According to PBEsol, Lu6NbO12 (R-3) has a lowest optical phonon frequency at Γ (imaginary shown as negative) of 84.79 cm^-1. According to PBEsol, NbVB8 (C2/m) (at 6 GPa) has a lowest optical phonon frequency at Γ (imaginary shown as negative) of 239.5 cm^-1. According to rVV10, trigonal Ti$_2$SnS$_6$ (P-3m1) has a lowest optical phonon frequency at Γ (imaginary shown as negative) of 23.32 cm^-1. According to PBEsol, CaNi3ZnAl (P2/m) (-1% uniaxial strain along [100]) has a lowest optical phonon frequency at Γ (imaginary shown as negative) of 118.0 cm^-1.